Simulation summary

r2SCAN+rVV10 run on Tl2O [R-3m] finished: density ρ = 10.40 g/cm³, ΔE vs. competing phases = -86 meV/atom, atomisation energy per atom = 3.20 eV per atom; vs expt.: density = 10.36 g/cm³ (rhombohedral), cohesive energy = 2.69 eV per atom (heats of formation)